DFT results

Task: estimate the r2SCAN result for the (100) surface of Hf3Co4Pd2In3 [I4/mmm].
Answer: surface formation energy 1.8 J/m2

Q: What does r2SCAN+rVV10 give for Ag₂BiIO₆(01-1) surface [P-1]?
A: The surface formation energy is 0.6 J/m2.

Task: estimate the r2SCAN result for the (010) surface of γ-Ca2SiO4 [Pnma].
Answer: surface formation energy 1.2 J/m2

Q: What does r2SCAN+rVV10 give for Pb₂TiO₄(100) surface [P4₂/mbc]?
A: The surface formation energy is 0.6 J/m2.

Q: What does r2SCAN give for FePd₆Au(111) surface [Fm-3m]?
A: The surface formation energy is 1.4 J/m2.

Task: estimate the r2SCAN result for Cu₁₂GeV₄S₁₆(21-31) surface [R3m] (remark: may be polar).
Answer: surface formation energy 0.4 J/m2

Task: estimate the r2SCAN+rVV10 result for the (101) surface of MgGeBi2 [I-42d] (remark: perhaps lowered by a distortion).
Answer: surface formation energy 0.6 J/m2

Q: What does r2SCAN+rVV10 give for AgSbTe(100) surface [Pnma]?
A: The surface formation energy is 0.3 J/m2.